When orthorhombic Sb2Se3 [Pnma] is calculated with r²SCAN+rVV10, the compressive thermal stress along a per unit temperature rise in a fixed cell at room temperature is 0.87 MPa/K, the thermal pressure coefficient along the b axis at room temperature is 1.9 MPa/K and the compressive thermal stress along c per unit temperature rise in a fixed cell at room temperature is 1.3 MPa/K.